Computed values

At the PBEsol level, a ScTi2Ru3(110) slab (P4/mmm) (8.7 Å film) (remark: doubtful) shows a density of states within about 0.2 eV of the Fermi level of 0.804 states/eV per atom.
According to PBEsol, the (100) surface of Hf2TiSi2 (P4/mbm) (10.1 Å film) has a density of states within about 0.2 eV of the Fermi level of 1.019 states/eV per atom.
At the HSE06 level, InAu2SnBi (C2/m) shows a density of states within about 0.2 eV of the Fermi level of 0.364 states/eV per atom.
According to HSE12s, Ta2Mo3 (R-3m) has a density of states within about 0.2 eV of the Fermi level of 0.382 states/eV per atom.
At the LDA level, an Ir2Co3(110) slab (I4/mmm) (7.5 Å film) shows a density of states within about 0.2 eV of the Fermi level of 1.494 states/eV per atom, a spin polarisation near the Fermi level of -22.44 % and a largest spin moment on one atom of 1.692 μB.
According to vdW-DF3-opt2, YPdBi2 (P4/nmm) has a density of states within about 0.2 eV of the Fermi level of 0.564 states/eV per atom.
At the PBEsol level, a TaRhP(001) slab (Pnma) (3.6 Å film) shows a density of states within about 0.2 eV of the Fermi level of 0.802 states/eV per atom.
At the LDA level, the (100) surface of Ni5Cu6 (C2/m) (12.2 Å film) shows a density of states within about 0.2 eV of the Fermi level of 1.290 states/eV per atom.
According to HSE03, YScFe2CGe2 (Cm) has a density of states within about 0.2 eV of the Fermi level of 0.424 states/eV per atom.
At the r2SCAN level, a (100) slab of CaZnGa3 (about 8 Å thick) (remark: doubtful) shows a density of states within about 0.2 eV of the Fermi level of 0.409 states/eV per atom.
At the optB88-vdW level, the (101) surface of CaLa4Au5 (P4/mmm) (10.8 Å film) shows a density of states within about 0.2 eV of the Fermi level of 0.942 states/eV per atom.
According to r2SCAN, Mo3Cr4 (I4/mmm) has a density of states within about 0.2 eV of the Fermi level of 0.652 states/eV per atom.